Simulation summary

| compound | system | theory | result |
|---|---|---|---|
| abstraction reaction MoO<sub>2</sub>Cl<sub>2</sub> + GeH<sub>3</sub> → MoO<sub>2</sub>Cl + GeH<sub>3</sub>Cl in the gas phase | - | ωB97X-D3(BJ) | R_Mo–Cl (reacting bond in reactant 1) 2.24 Å; Mayer bond order in reactant 1 of the Mo–Cl bond involved in the reaction 1.00; Hirshfeld charge of Mo in the first reactant 0.89 e |
| the gas-phase ligand exchange MoH2(EtCp)2 + AlCl3 → MoH(EtCp)2Cl + AlHCl2 | - | ωB97X-D3(BJ) | Mo-Cl distance (new bond, first product) 2.46 Å; MBO of the newly formed Mo–Cl bond in product 1 0.81; first product's Hirshfeld charge on molybdenum 0.43 e; distance between the newly bonded Al and H atoms in the second product 1.56 Å; Mayer bond order (MBO) of the newly formed Al–H bond in the second product 0.96; Hirshfeld charge of the aluminum atom in the second product 0.54 e |
| complex of MoHCl<sub>3</sub> with GeH<sub>3</sub>Cl formed when MoCl<sub>4</sub> and GeH<sub>4</sub> exchange ligands in the gas phase | triplet | ωB97X-D3(BJ) | distance between the Mo and Cl atoms whose bond is broken in the reaction 2.65 Å; molybdenum-chlorine bond order from Mayer analysis for the bond that the reaction breaks 0.38; distance between the Ge and H atoms whose bond is broken in the reaction 3.52 Å; germanium-hydrogen bond order from Mayer analysis for the bond that the reaction breaks 0.00; d(Mo–H) for the bond formed by the reaction 1.66 Å; Mayer bond order (MBO) of the Mo–H bond created during the reaction 0.97 |